1. wurtzite gallium mononitride in P6₃mc, #186, W interstitial defect (Wᵢ), charge +2, spin 1, about Cs symmetry, nucleus: Ga with 4 N at 1.89 to 2.05 Å and 1 Ga at 2.62 Å, 3.25 Å from the atom with the most spin, mean of 2 alike: HSE06 hybrid DFT (remark: the isotropic part lacks core polarization) ⁶⁹Ga principal hyperfine coupling constant (smallest in magnitude) 31.0 MHz, intermediate-magnitude principal value of the ⁶⁹Ga hyperfine tensor 31.5 MHz, ⁶⁹Ga A-tensor eigenvalue of largest magnitude 35.9 MHz
2. β-gallia in C2/m, #12, Li substituting for Ga neighboring Sn substituting for Ga (LiGa–SnGa), charge 0, spin 1/2, on the Ga site with 6 O at a mean 2.00 Å and the Ga site with 6 O at a mean 2.00 Å, about C1 symmetry, nucleus: Ga with 4 O at 1.81 to 1.90 Å, 1.9 Å from the atom with the most spin: HSE06 hybrid DFT (remark: the isotropic part lacks core polarization) ⁶⁹Ga principal hyperfine coupling constant (smallest in magnitude) -81.1 MHz, intermediate-magnitude principal value of the ⁶⁹Ga hyperfine tensor -86.2 MHz, ⁶⁹Ga A-tensor eigenvalue of largest magnitude -89.6 MHz
3. zinc-blende gallium monoarsenide in F-43m, #216, Ti interstitial defect (Tiᵢ), charge +1, spin 3/2, about Td symmetry, nucleus: Ga with 4 As at 2.45 to 2.46 Å, 6.21 Å from the atom with the most spin, mean of 12 alike: HSE06 hybrid DFT (remark: the isotropic part lacks core polarization) ⁶⁹Ga principal hyperfine coupling constant (smallest in magnitude) 2.32 MHz, intermediate-magnitude principal value of the ⁶⁹Ga hyperfine tensor 2.43 MHz, ⁶⁹Ga A-tensor eigenvalue of largest magnitude 2.70 MHz